Computed values

| compound | space group | system | theory | result |
|---|---|---|---|---|
| VAu2 | Immm | - | r2SCAN | rms displacement along one axis at 0 K (V) 0.043 Å; rms displacement along one axis at 0 K (Au) 0.032 Å |
| Pd₂In | Pnma, No. 62 | - | r2SCAN | rms displacement at 298 K (Pd, a) 0.094 Å; rms displacement at 298 K (Pd, b) 0.088 Å; rms displacement at 298 K (Pd, c) 0.091 Å; rms displacement at 298 K (In, a) 0.092 Å; rms displacement at 298 K (In, b) 0.085 Å; rms displacement at 298 K (In, c) 0.085 Å |
| D022 titanium trialuminide | - | Ti 2p core level, reference: titanium, in space group 194 | r2SCAN | binding energy from the Fermi level 453.48 eV; binding energy shift -0.32 eV; initial state part of the shift -0.36 eV; screening part of the shift 0.04 eV |
| L21 ScAg₂In | - | - | r2SCAN | phonon energy below which half of the resistivity at 77 K lies 6.8 meV |